amorphous mixed oxide of indium, gallium and zinc in the atomic proportions 1:3:2, O vacancy holding two H (charge +1; as one H on metal and a hydroxyl; the missing O was bonded to 2 Ga and 2 Zn; nearest metals Zn at 1.7 Å, Ga at 1.9 Å, Ga at 2.3 Å, Zn at 2.5 Å and Ga at 3.4 Å) by HSE06 on r2SCAN geometries (remark: not checked against measurements; a learned potential made the glass; it may ionize in a larger cell; this form is never the stable one in HSE06) => rms width of the whole ESR spectrum from In, Ga and H hyperfine coupling 61.8 mT, rms EPR linewidth ΔB_rms (whole pattern, In, Ga and H hyperfine structure, top-contributing nucleus left out) 32.6 mT, spin participation number divided by the number of atoms in the cell (N ≈ 170) 0.050
amorphous In-Zn oxide (In:Zn = 1:1), O vacancy (charge +1; the missing O was bonded to 4 In; nearest metals In at 2.1 Å, In at 2.3 Å, In at 2.4 Å, In at 2.4 Å and Zn at 3.3 Å) by r²SCAN (remark: not checked against measurements; a learned potential made the glass; it may ionize in a larger cell; this form is never the stable one in HSE06) => rms width of the whole ESR spectrum from In, Ga and H hyperfine coupling 195.8 mT, rms EPR linewidth ΔB_rms (whole pattern, In, Ga and H hyperfine structure, top-contributing nucleus left out) 70.3 mT, spin participation number divided by the number of atoms in the cell (N ≈ 160) 0.132
amorphous Ga-Zn-O with Ga:Zn = 5:1, O vacancy holding one H (charge 0; as H on metal; the missing O was bonded to 2 Ga and 1 Zn; nearest metals Ga at 1.8 Å, Zn at 2.0 Å, Ga at 2.2 Å, Ga at 2.6 Å and Ga at 2.8 Å) by LAK on r2SCAN geometries (remark: not checked against measurements; a learned potential made the glass; this form is never the stable one in HSE06) => rms width of the whole ESR spectrum from In, Ga and H hyperfine coupling 79.6 mT, rms EPR linewidth ΔB_rms (whole pattern, In, Ga and H hyperfine structure, top-contributing nucleus left out) 5.2 mT, spin participation number divided by the number of atoms in the cell (N ≈ 170) 0.046
amorphous mixed oxide of indium, gallium and zinc in the atomic proportions 4:2:3, O vacancy holding one H (charge 0; as H on metal; the missing O was bonded to 2 In and 1 Zn; nearest metals In at 1.8 Å, Zn at 2.0 Å, In at 2.2 Å, In at 3.5 Å and Ga at 3.5 Å) by LAK on r2SCAN geometries (remark: not checked against measurements; a learned potential made the glass; it may ionize in a larger cell; this form is never the stable one in HSE06) => rms width of the whole ESR spectrum from In, Ga and H hyperfine coupling 289.4 mT, rms EPR linewidth ΔB_rms (whole pattern, In, Ga and H hyperfine structure, top-contributing nucleus left out) 128.7 mT, spin participation number divided by the number of atoms in the cell (N ≈ 170) 0.052
amorphous In-Ga-O with In:Ga = 1:1, O vacancy (charge +1; the missing O was bonded to 3 In and 1 Ga; nearest metals In at 2.1 Å, In at 2.2 Å, In at 2.5 Å, Ga at 3.2 Å and Ga at 3.2 Å) by LAK on r2SCAN geometries (remark: not checked against measurements; a learned potential made the glass; this form is never the stable one in HSE06) => rms width of the whole ESR spectrum from In, Ga and H hyperfine coupling 227.2 mT, rms EPR linewidth ΔB_rms (whole pattern, In, Ga and H hyperfine structure, top-contributing nucleus left out) 81.4 mT, spin participation number divided by the number of atoms in the cell (N ≈ 180) 0.059
InGaZnO4 (amorphous, quench rate = 3 K/ps), O vacancy (charge +1; the missing O was bonded to 3 In; nearest metals In at 1.8 Å, In at 2.3 Å, In at 2.4 Å, Ga at 2.9 Å and Ga at 3.5 Å) by LAK on r2SCAN geometries (remark: not checked against measurements; a learned potential made the glass; it may ionize in a larger cell; this form is never the stable one in HSE06) => rms width of the whole ESR spectrum from In, Ga and H hyperfine coupling 450.5 mT, rms EPR linewidth ΔB_rms (whole pattern, In, Ga and H hyperfine structure, top-contributing nucleus left out) 35.8 mT, spin participation number divided by the number of atoms in the cell (N ≈ 170) 0.045
amorphous mixed oxide of indium, gallium and zinc in the atomic proportions 2:3:1, O vacancy (charge +1; the missing O was bonded to 2 Ga and 1 Zn; nearest metals Ga at 1.8 Å, Zn at 2.1 Å, Ga at 2.2 Å, Zn at 2.8 Å and Ga at 3.2 Å) by LAK on r2SCAN geometries (remark: not checked against measurements; a learned potential made the glass; it may ionize in a larger cell; this form is never the stable one in HSE06) => rms width of the whole ESR spectrum from In, Ga and H hyperfine coupling 114.9 mT, rms EPR linewidth ΔB_rms (whole pattern, In, Ga and H hyperfine structure, top-contributing nucleus left out) 19.2 mT, spin participation number divided by the number of atoms in the cell (N ≈ 170) 0.033
amorphous In-Ga-Zn oxide (In:Ga:Zn = 5:1:6), O vacancy (charge +1; the missing O was bonded to 4 Zn; nearest metals Zn at 1.8 Å, Zn at 1.8 Å, Zn at 1.9 Å, Zn at 2.1 Å and Ga at 3.4 Å) by HSE06 on r2SCAN geometries (remark: not checked against measurements; a learned potential made the glass; it may ionize in a larger cell; this form is never the stable one in HSE06) => rms width of the whole ESR spectrum from In, Ga and H hyperfine coupling 18.5 mT, rms EPR linewidth ΔB_rms (whole pattern, In, Ga and H hyperfine structure, top-contributing nucleus left out) 14.9 mT, spin participation number divided by the number of atoms in the cell (N ≈ 160) 0.079
amorphous Ga-Zn-O with Ga:Zn = 1:2, O vacancy (charge +1; the missing O was bonded to 1 Ga and 2 Zn; nearest metals Zn at 1.7 Å, Ga at 1.9 Å, Zn at 2.5 Å, Zn at 3.4 Å and Zn at 3.4 Å) by r²SCAN (remark: not checked against measurements; a learned potential made the glass; this form is never the stable one in HSE06) => rms width of the whole ESR spectrum from In, Ga and H hyperfine coupling 20.4 mT, rms EPR linewidth ΔB_rms (whole pattern, In, Ga and H hyperfine structure, top-contributing nucleus left out) 0.2 mT, spin participation number divided by the number of atoms in the cell (N ≈ 160) 0.053
amorphous mixed oxide of indium, gallium and zinc in the atomic proportions 3:2:1, O vacancy (charge +1; the missing O was bonded to 1 In, 1 Ga and 1 Zn; nearest metals Zn at 2.1 Å, In at 2.4 Å, Ga at 2.4 Å, Ga at 2.6 Å and Zn at 3.2 Å) by LAK on r2SCAN geometries (remark: not checked against measurements; a learned potential made the glass; this form is never the stable one in HSE06) => rms width of the whole ESR spectrum from In, Ga and H hyperfine coupling 124.1 mT, rms EPR linewidth ΔB_rms (whole pattern, In, Ga and H hyperfine structure, top-contributing nucleus left out) 51.0 mT, spin participation number divided by the number of atoms in the cell (N ≈ 170) 0.049
amorphous mixed oxide of indium, gallium and zinc in the atomic proportions 1:3:6, O vacancy (charge +1; the missing O was bonded to 2 Ga and 1 Zn; nearest metals Ga at 1.7 Å, Zn at 2.6 Å, Zn at 3.1 Å, Ga at 3.2 Å and Zn at 3.5 Å) by r²SCAN (remark: not checked against measurements; a learned potential made the glass; this form is never the stable one in HSE06) => rms width of the whole ESR spectrum from In, Ga and H hyperfine coupling 134.0 mT, rms EPR linewidth ΔB_rms (whole pattern, In, Ga and H hyperfine structure, top-contributing nucleus left out) 27.3 mT, spin participation number divided by the number of atoms in the cell (N ≈ 150) 0.025
amorphous Ga-Zn-O with Ga:Zn = 1:5, O vacancy (charge +1; the missing O was bonded to 1 Ga and 3 Zn; nearest metals Ga at 1.5 Å, Zn at 1.9 Å, Zn at 2.2 Å, Zn at 2.3 Å and Zn at 3.4 Å) by r²SCAN (remark: not checked against measurements; a learned potential made the glass; this form is never the stable one in HSE06) => rms width of the whole ESR spectrum from In, Ga and H hyperfine coupling 41.1 mT, rms EPR linewidth ΔB_rms (whole pattern, In, Ga and H hyperfine structure, top-contributing nucleus left out) 0.3 mT, spin participation number divided by the number of atoms in the cell (N ≈ 150) 0.060
amorphous mixed oxide of indium, gallium and zinc in the atomic proportions 1:1:2, O vacancy (charge +1; the missing O was bonded to 2 In and 1 Ga; nearest metals In at 2.1 Å, Ga at 2.5 Å, In at 2.6 Å, Zn at 3.1 Å and In at 4.0 Å) by HSE06 on r2SCAN geometries (remark: not checked against measurements; a learned potential made the glass; this form is never the stable one in HSE06) => rms width of the whole ESR spectrum from In, Ga and H hyperfine coupling 536.6 mT, rms EPR linewidth ΔB_rms (whole pattern, In, Ga and H hyperfine structure, top-contributing nucleus left out) 20.2 mT, spin participation number divided by the number of atoms in the cell (N ≈ 160) 0.031
amorphous mixed oxide of indium, gallium and zinc in the atomic proportions 2:1:1, O vacancy (charge +1; the missing O was bonded to 3 In and 1 Zn; nearest metals Zn at 1.9 Å, In at 2.0 Å, In at 2.4 Å, In at 2.7 Å and Zn at 3.5 Å) by r²SCAN (remark: not checked against measurements; a learned potential made the glass; this form is never the stable one in HSE06) => rms width of the whole ESR spectrum from In, Ga and H hyperfine coupling 213.2 mT, rms EPR linewidth ΔB_rms (whole pattern, In, Ga and H hyperfine structure, top-contributing nucleus left out) 13.6 mT, spin participation number divided by the number of atoms in the cell (N ≈ 170) 0.061
amorphous In-Ga-Zn oxide (In:Ga:Zn = 2:1:2), interstitial H (charge 0; with a neutral H atom or a hole on O) by LAK on r2SCAN geometries (remark: not checked against measurements; a learned potential made the glass; such forms are almost never the stable ones; most sites ionize in HSE06) => average overall EPR linewidth (standard deviation) from In, Ga and H hyperfine interactions for 6 sites 17.3 mT, minimum standard deviation of the full EPR spectrum due to In, Ga and H hyperfine coupling among 6 sites 15.0 mT, square root of the second central moment of the full In, Ga and H EPR hyperfine pattern, maximum over 6 sites 20.8 mT, 1σ variation in the total rms hyperfine broadening of the ESR spectrum by In, Ga and H nuclei over 6 sites 2.1 mT
amorphous In-Ga-Zn oxide (In:Ga:Zn = 3:1:1), O vacancy (charge +1; the missing O was bonded to 3 In and 1 Ga; nearest metals In at 1.9 Å, Ga at 2.0 Å, In at 2.7 Å, In at 2.7 Å and In at 3.6 Å) by r²SCAN (remark: not checked against measurements; a learned potential made the glass; this form is never the stable one in HSE06) => rms width of the whole ESR spectrum from In, Ga and H hyperfine coupling 239.4 mT, rms EPR linewidth ΔB_rms (whole pattern, In, Ga and H hyperfine structure, top-contributing nucleus left out) 25.0 mT, spin participation number divided by the number of atoms in the cell (N ≈ 170) 0.062
amorphous In-Ga oxide (In:Ga = 1:5), O vacancy holding one H (charge 0; as H on metal; the missing O was bonded to 3 Ga; nearest metals Ga at 1.8 Å, Ga at 1.8 Å, Ga at 2.4 Å, Ga at 3.4 Å and Ga at 3.5 Å) by HSE06 on r2SCAN geometries (remark: not checked against measurements; a learned potential made the glass; this form is never the stable one in HSE06) => rms width of the whole ESR spectrum from In, Ga and H hyperfine coupling 192.9 mT, rms EPR linewidth ΔB_rms (whole pattern, In, Ga and H hyperfine structure, top-contributing nucleus left out) 43.5 mT, spin participation number divided by the number of atoms in the cell (N ≈ 180) 0.042
amorphous In-Zn-O with In:Zn = 1:3, O vacancy (charge +1; the missing O was bonded to 2 In and 2 Zn; nearest metals Zn at 1.8 Å, Zn at 2.3 Å, In at 2.4 Å, In at 2.6 Å and Zn at 2.8 Å) by HSE06 on r2SCAN geometries (remark: not checked against measurements; a learned potential made the glass; it may ionize in a larger cell; this form is never the stable one in HSE06) => rms width of the whole ESR spectrum from In, Ga and H hyperfine coupling 36.4 mT, rms EPR linewidth ΔB_rms (whole pattern, In, Ga and H hyperfine structure, top-contributing nucleus left out) 31.1 mT, spin participation number divided by the number of atoms in the cell (N ≈ 150) 0.080
amorphous mixed oxide of indium, gallium and zinc in the atomic proportions 4:1:1, interstitial H (charge 0; as H on metal; nearest metals In at 2.2 Å, In at 2.6 Å, Ga at 2.6 Å, In at 2.7 Å and In at 3.0 Å) by HSE06 on r2SCAN geometries (remark: not checked against measurements; a learned potential made the glass; the structure isn't a minimum in HSE06; this form is never the stable one in HSE06) => rms width of the whole ESR spectrum from In, Ga and H hyperfine coupling 44.5 mT, rms EPR linewidth ΔB_rms (whole pattern, In, Ga and H hyperfine structure, top-contributing nucleus left out) 23.6 mT, spin participation number divided by the number of atoms in the cell (N ≈ 170) 0.023
amorphous mixed oxide of indium, gallium and zinc in the atomic proportions 1:4:1, O vacancy holding one H (charge 0; as H on metal; the missing O was bonded to 3 Ga; nearest metals Ga at 1.8 Å, Ga at 2.0 Å, Ga at 2.3 Å, In at 2.9 Å and Zn at 3.1 Å) by r²SCAN (remark: not checked against measurements; a learned potential made the glass; the structure isn't a minimum in HSE06; this form is never the stable one in HSE06) => rms width of the whole ESR spectrum from In, Ga and H hyperfine coupling 515.1 mT, rms EPR linewidth ΔB_rms (whole pattern, In, Ga and H hyperfine structure, top-contributing nucleus left out) 13.7 mT, spin participation number divided by the number of atoms in the cell (N ≈ 170) 0.039
amorphous mixed oxide of indium, gallium and zinc in the atomic proportions 3:1:2, O vacancy holding one H (charge 0; with one electron trapped on metals) by r²SCAN (remark: not checked against measurements; a learned potential made the glass; such forms are almost never the stable ones; most sites may ionize in a larger cell) => average overall EPR linewidth (standard deviation) from In, Ga and H hyperfine interactions for 4 sites 425.2 mT, minimum standard deviation of the full EPR spectrum due to In, Ga and H hyperfine coupling among 4 sites 64.5 mT, square root of the second central moment of the full In, Ga and H EPR hyperfine pattern, maximum over 4 sites 707.9 mT, 1σ variation in the total rms hyperfine broadening of the ESR spectrum by In, Ga and H nuclei over 4 sites 294.7 mT
amorphous mixed oxide of indium, gallium and zinc in the atomic proportions 10:1:1, O vacancy holding one H (charge 0; as H on metal; the missing O was bonded to 4 In; nearest metals In at 1.9 Å, In at 2.3 Å, Zn at 2.6 Å, In at 2.8 Å and In at 2.9 Å) by r²SCAN (remark: not checked against measurements; a learned potential made the glass; it may ionize in a larger cell; this form is never the stable one in HSE06) => rms width of the whole ESR spectrum from In, Ga and H hyperfine coupling 319.6 mT, rms EPR linewidth ΔB_rms (whole pattern, In, Ga and H hyperfine structure, top-contributing nucleus left out) 143.9 mT, spin participation number divided by the number of atoms in the cell (N ≈ 180) 0.052
amorphous In-Ga-O with In:Ga = 1:2, O vacancy (charge +1; the missing O was bonded to 3 Ga; nearest metals Ga at 1.8 Å, Ga at 2.3 Å, Ga at 2.7 Å, Ga at 2.9 Å and Ga at 3.0 Å) by HSE06 on r2SCAN geometries (remark: not checked against measurements; a learned potential made the glass; it may ionize in a larger cell; this form is never the stable one in HSE06) => rms width of the whole ESR spectrum from In, Ga and H hyperfine coupling 134.6 mT, rms EPR linewidth ΔB_rms (whole pattern, In, Ga and H hyperfine structure, top-contributing nucleus left out) 21.7 mT, spin participation number divided by the number of atoms in the cell (N ≈ 180) 0.022
amorphous mixed oxide of indium, gallium and zinc in the atomic proportions 1:2:1, interstitial H (charge 0; as H on metal; nearest metals Zn at 1.7 Å, Ga at 2.3 Å, Ga at 2.6 Å, Ga at 2.9 Å and Ga at 3.0 Å) by r²SCAN (remark: not checked against measurements; a learned potential made the glass; this form is never the stable one in HSE06) => rms width of the whole ESR spectrum from In, Ga and H hyperfine coupling 18.6 mT, rms EPR linewidth ΔB_rms (whole pattern, In, Ga and H hyperfine structure, top-contributing nucleus left out) 3.8 mT, spin participation number divided by the number of atoms in the cell (N ≈ 170) 0.033
amorphous mixed oxide of indium, gallium and zinc in the atomic proportions 1:1:4, O vacancy (charge +1; the missing O was bonded to 1 Ga and 2 Zn; nearest metals Ga at 1.7 Å, Zn at 1.9 Å, Zn at 2.8 Å, Ga at 3.3 Å and Zn at 3.4 Å) by HSE06 on r2SCAN geometries (remark: not checked against measurements; a learned potential made the glass; this form is never the stable one in HSE06) => rms width of the whole ESR spectrum from In, Ga and H hyperfine coupling 52.3 mT, rms EPR linewidth ΔB_rms (whole pattern, In, Ga and H hyperfine structure, top-contributing nucleus left out) 1.2 mT, spin participation number divided by the number of atoms in the cell (N ≈ 160) 0.042
amorphous Ga-Zn-O with Ga:Zn = 2:1, O vacancy holding one H (charge 0; as H on metal; the missing O was bonded to 2 Ga and 1 Zn; nearest metals Ga at 1.6 Å, Ga at 1.8 Å, Zn at 2.1 Å, Ga at 3.2 Å and Ga at 3.3 Å) by LAK on r2SCAN geometries (remark: not checked against measurements; a learned potential made the glass; this form is never the stable one in HSE06) => rms width of the whole ESR spectrum from In, Ga and H hyperfine coupling 52.3 mT, rms EPR linewidth ΔB_rms (whole pattern, In, Ga and H hyperfine structure, top-contributing nucleus left out) 31.4 mT, spin participation number divided by the number of atoms in the cell (N ≈ 170) 0.047
amorphous Ga2O3 (a-Ga2O3), O vacancy holding one H (charge 0; as H on metal; the missing O was bonded to 3 Ga; nearest metals Ga at 1.8 Å, Ga at 2.0 Å, Ga at 2.1 Å, Ga at 3.2 Å and Ga at 3.4 Å) by HSE06 on r2SCAN geometries (remark: not checked against measurements; a learned potential made the glass; this form is never the stable one in HSE06) => rms width of the whole ESR spectrum from In, Ga and H hyperfine coupling 85.7 mT, rms EPR linewidth ΔB_rms (whole pattern, In, Ga and H hyperfine structure, top-contributing nucleus left out) 21.3 mT, spin participation number divided by the number of atoms in the cell (N ≈ 180) 0.030